Simulation summary

Si-terminated bare CoSi2(111) surface (outermost trilayer Si-Co-Si), Ta atom (bonded to 5 Cl, and to Co and 3 Si of the surface) of intact adsorbed TaCl5, at a coverage of 0.91/nm² / PBEsol ΔSCF on r2SCAN+rVV10 geometries (remark: not checked against measurements; at best metastable, as a reacted form is lower; less sure for a transition metal in a compound) / ΔE_B(Ta 4f7/2) relative to Ta bound to 5 Cl in TaCl5(g), with the adsorbate-free work function φ added to the Fermi-referenced E_B: -3.64 eV
an O vacancy with added H near the interface of La-doped HfO2/SiO2 on Si(001), 0.2 Å into the amorphous HfO2 from interface 2, the first interface of SiO2 with HfO2 / HISS (remark: one site in one model; includes a wider rearrangement of the stack; a lower structure may be missing; not checked against measurements) / dissociation energy to release a free H atom with the Fermi level at the CBM of Si (positive if bound): 2.27 eV
an isolated pair of neutral Ti and Ge atoms, lowest electronic state found, head-on collision, by centre-of-mass energy / scalar-relativistic CCSD(T) (remark: not checked against measurements; less sure, as one determinant describes the pair poorly) / turning-point distance for a collision energy of 30 eV: 1.278 Å
stepped Ir(211) with one Ir atom at a depth of 2.2 Å replaced by Si / r2SCAN+rVV10 on rescaled rev-vdW-DF2 geometries (remark: the same calculation in rev-vdW-DF2 missed its lab check on pure metals) / formation energy of substitutional Si on the Ir site (referenced to the elemental solids): -0.89 eV / ΔE_seg (this site minus the equivalent site at 4.6 Å depth): -0.60 eV
cleavage of hydrogen from surface-bound CNH2, with CNH and H both staying adsorbed, on C54-TiSi2(111) terminated by silicon / r2SCAN+rVV10//rev-vdW-DF2 (remark: not checked against measurements; the surface itself rearranges) / reaction energy with each species adsorbed separately: 0.10 eV
wurtzite AlN with La on 33.3% of the cation sites, (0001) film at 0% biaxial strain, one quasi-random Al32La16N48 cell / r2SCAN+rVV10 (remark: this method missed its lab check) / ε_∞,⊥: 6.03 / ion-clamped dielectric constant parallel to c: 6.00
Ti(CH3CH(CH3)O)2 adsorbed on N/Ti-terminated TiN(100) / optB88-vdW//rev-vdW-DF2 (remark: the same calculation in rev-vdW-DF2 missed its lab check) / ΔE_f [Ti(s), CH4(g), H2O(g), H2(g) reference]: 0.33 eV
reaction Al(CH3)2(Cp)* → Al(CH3)(Cp)* + CH3* on Al/Ir-terminated IrAl(110) / harmonic transition-state theory on optB88-vdW//rev-vdW-DF2 (remark: the same calculation in rev-vdW-DF2 missed its lab check on barriers; close to its periodic image, so may depend on the cell's size) / log10 k_fwd (s⁻¹) at 200 °C: 9.3 / log10 k_fwd (s⁻¹) at 300 °C: 10.0 / log10 k_fwd (s⁻¹) at 400 °C: 10.4 / base-10 logarithm of the per-site reverse rate constant in s⁻¹ at 300 °C and unit coverages: 6.3 / log₁₀ of the surface reaction probability per collision from the gas phase at 300 °C: 0.0